DFT results

Crystal & Case & Method & Remark & Reverse activation energy relative to the separately adsorbed products [eV] & Transition-state energy referenced to the vapor-phase reactant [eV] & ΔE_a,app (covered − clean), with gas-phase reference states [eV] \\
\hline
the reaction CH3OH* → CH3* + OH* on Mo(321) precovered with 10.8 F per nm² & 1.11 nm² cell & RPBE//rev-vdW-DF2 & a structure isn't fully relaxed & 1.66 & 1.26 & 0.97 \\